Calculated properties

crystal & symmetry & method & result \\
\hline
SrAu8Zn4 & I4/mmm & DFT-r2SCAN & average Bader charge of Sr 1.45 e; average Bader charge of Au -0.45 e; average Bader charge of Zn 0.53 e \\
CrGa4 & Im-3m & DFT-r2SCAN & density of states at the Fermi level 0.077 per eV per atom \\